A (001) slab of CuTeSe [P2_13, No. 198] (6.3 Å thick film) was studied in PET-MAD-S 1.6 (machine-learned potential), where its surface energy γ equals 0.15 J m-2.

A (10-11) slab of Ba2N [R-3m, No. 166] (10.1 Å thick film) was studied in DFT-LDA (remark: doubtful: it includes the strain energy of another functional's geometry), where its surface energy γ equals 0.33 J m-2.